Calculated properties

Formula  Space group  Theory  Result
V2CoPd9  P4/mmm  DFT-r2SCAN  resistivity times mean free path along worst axis 29.0 ×10⁻¹⁶ Ω m²
luzonite-type GaIn3As4  P-43m  r2SCAN + SOC  valence split off energy 0.34 eV; valence spin splitting 0.00 meV; conduction spin splitting 0.00 meV
Ce2LiCs3Se6  C2/m  DFT-r2SCAN  r2SCAN gap without the coupling 1.22 eV
Al2Sr2BaP4  C2/m  r2SCAN+rVV10  mean Bader basin volume (Ba) 27.4 Å³; mean Bader basin volume (Sr) 21.5 Å³; mean Bader basin volume (Al) 6.7 Å³; mean Bader basin volume (P) 40.0 Å³